{"compound": "Rb3NbSeTe3", "space_group": "R3m, #160", "system": "+1.2% equibiaxial strain in (0001)", "method": "r²SCAN", "frequency of the lowest Γ-point optical mode (negative values denote imaginary frequencies) [cm^-1]": 33.39, "mean clamped-ion dielectric constant": 4.386, "direction-averaged n(0)": 2.094}
{"compound": "V4Mo", "space_group": "R-3m", "system": "at 12 GPa", "method": "r²SCAN", "frequency of the lowest Γ-point optical mode (negative values denote imaginary frequencies) [cm^-1]": 222.0}
{"compound": "SnWS4", "space_group": "Cm", "method": "rVV10", "frequency of the lowest Γ-point optical mode (negative values denote imaginary frequencies) [cm^-1]": 44.83}
{"compound": "spinel nickel germanate", "system": "(001) biaxial strain, ε∥ = +2%, ε⊥ = 0", "method": "PBEsol0", "frequency of the lowest Γ-point optical mode (negative values denote imaginary frequencies) [cm^-1]": 159.1}
{"compound": "chalcopyrite copper gallium telluride", "method": "HSE", "frequency of the lowest Γ-point optical mode (negative values denote imaginary frequencies) [cm^-1]": 57.57}
{"compound": "Ca3Sb2S4Te2", "space_group": "R-3m, #166", "system": "+1.5% equibiaxial strain in (0001)", "method": "rVV10", "frequency of the lowest Γ-point optical mode (negative values denote imaginary frequencies) [cm^-1]": 24.96}
{"compound": "Hg2SSe", "space_group": "P-4m2", "method": "PET-MAD-S 1.6 (machine-learned potential)", "frequency of the lowest Γ-point optical mode (negative values denote imaginary frequencies) [cm^-1]": 20.84}
{"compound": "CsGeAs", "space_group": "P3m1", "method": "PET-OMat-S (machine-learned potential)", "frequency of the lowest Γ-point optical mode (negative values denote imaginary frequencies) [cm^-1]": 54.00}
{"compound": "tungsten vanadium nitride WVN", "space_group": "C2/m, #12", "method": "SevenNet-0 (machine-learned potential)", "frequency of the lowest Γ-point optical mode (negative values denote imaginary frequencies) [cm^-1]": 92.34}
{"compound": "silver lead bromide Ag2PbBr4", "space_group": "C2/m, #12", "system": "(010) biaxial strain, ε∥ = +1.5%, ε⊥ = 0", "method": "GGA-PBEsol", "frequency of the lowest Γ-point optical mode (negative values denote imaginary frequencies) [cm^-1]": 12.40}
{"compound": "scandium tin telluride ScSnTe", "space_group": "P4/nmm, #129", "system": "under 1 GPa", "method": "r²SCAN", "frequency of the lowest Γ-point optical mode (negative values denote imaginary frequencies) [cm^-1]": 41.06}
{"compound": "Ta2Pd", "space_group": "P4/nmm", "system": "+0.75% shear strain between [001] and [100]", "method": "GGA-PBEsol", "frequency of the lowest Γ-point optical mode (negative values denote imaginary frequencies) [cm^-1]": 82.32}